Calculated properties

diamond cubic elemental silicon [Fd-3m, #227], complex of a lattice vacancy and a lattice vacancy, charge -1, spin 1/2, about Cs symmetry, nucleus: Si with 4 Si at 2.35 to 2.37 Å, 8.86 Å from the atom with the most spin, mean of 2 alike
functional: PBEsol on HSE06 geometries
remark: the ground state is unsure; may not be the lowest state of this charge; another electronic state than HSE06's; may be spin-contaminated; not the lowest state that a search found
site spin magnetisation (Voronoi-cell integration): -0.001 electrons

m-hafnium dioxide, complex of a fluorine atom occupying an oxygen lattice site and hydrogen at an interstitial site, charge +1, spin 1/2, on the O site with 3 Hf at a mean 2.08 Å, about C1 symmetry, nucleus: Hf with 7 O at 2.05 to 2.24 Å, 3.34 Å from the atom with the most spin
functional: DD-PBE0 on HSE06 geometries
remark: this charge is never the stable one
site spin magnetisation (Voronoi-cell integration): 0.030 electrons